DFT results

MgNi4O8 in R-3m | r²SCAN+DMFT at 600 K with no U on the anions, paramagnetic, at long wavelengths | long-wave refractive index by DMFT: 3.06
SrCo2(PO4)2 in P-3, no. 147 | PBEsol+DMFT at 600 K with no U on the anions, paramagnetic, at long wavelengths | long-wave refractive index by DMFT: 1.651
In3CrO6 in Ia-3, no. 206, double counting: following, bands: r2scan, kelvin: 600, wavelength: 633 | r²SCAN+DMFT at 600 K with no U on the anions, paramagnetic, at long wavelengths | long-wave refractive index by DMFT: 2.236
wurtzite CoO in P63mc | PBEsol+DMFT at 600 K with no U on the anions, paramagnetic, at long wavelengths | long-wave refractive index by DMFT: 1.946 [experimental value: CoO (Fm-3m): refractive index = 2.3 (at 589 nm)]
Fe2O(PO4) in C2/c, no. 15 | PBEsol+DMFT at 600 K with no U on the anions, paramagnetic, at long wavelengths (remark: with a gap that is probably too wide) | long-wave refractive index by DMFT: 1.77
CoSn(PO4)2 in P21/m, no. 11 | PBEsol+DMFT at 600 K with no U on the anions, paramagnetic, at long wavelengths | long-wave refractive index by DMFT: 1.81
Ba2Fe2As4O11 in I4/mcm, no. 140 | PBEsol+DMFT at 600 K with no U on the anions, paramagnetic, at long wavelengths | long-wave refractive index by DMFT: 1.99
CsGdCoO3 in Cmcm | PBEsol+DMFT at 600 K with no U on the anions, paramagnetic, at long wavelengths | long-wave refractive index by DMFT: 1.972
monoclinic nickel tungstate, double counting: following, bands: pbesol, kelvin: 600, wavelength: 633 | PBEsol+DMFT at 600 K with no U on the anions, paramagnetic, at long wavelengths | long-wave refractive index by DMFT: 2.446
MgMnTe2 in R-3m, no. 166 | r²SCAN+DMFT at 600 K with no U on the anions, paramagnetic, at long wavelengths | long-wave refractive index by DMFT: 2.74
CdMn2Cl6 in P-31m | r²SCAN+DMFT at 600 K with no U on the anions, paramagnetic, at long wavelengths | long-wave refractive index by DMFT: 1.825
CdFe2(AsO4)2(OH)2 in P21/c, no. 14 | PBEsol+DMFT at 600 K with no U on the anions, paramagnetic, at long wavelengths | long-wave refractive index by DMFT: 1.873
VSi2O6 in C2/c | r²SCAN+DMFT at 600 K with no U on the anions, paramagnetic, at long wavelengths | long-wave refractive index by DMFT: 2.06
Ca2V3O8 in C2/m, no. 12 | r²SCAN+DMFT at 600 K with no U on the anions, paramagnetic, at long wavelengths | long-wave refractive index by DMFT: 2.52
NiGe(BO3)2 in R-3, no. 148 | r²SCAN+DMFT at 600 K with no U on the anions, paramagnetic, at long wavelengths | long-wave refractive index by DMFT: 1.87
Ca2VO3 in P-3m1, no. 164 | r²SCAN+DMFT at 600 K with no U on the anions, paramagnetic, at long wavelengths | long-wave refractive index by DMFT: 2.03